Calculated properties

Crystal; System; Method; Remark; Total energy relative to the favored structure with 3m site symmetry [eV]; Average P nearest-neighbor distance [Å]; P off-centering distance [Å]
R3m γ-InSe with 6.25% P_Se (P concentration 1.1×10²¹ cm⁻³); bulk layered crystal, periodic array of neutral dopants, site beside 3 In (in its layer's lower half, along z), at the undoped r2SCAN+rVV10 lattice, a competing form, moved to the site beside 3 In (in its layer's upper half, along z), site symmetry 3m; r2SCAN+rVV10; not checked against measurements; 0.01; 2.506; 0.03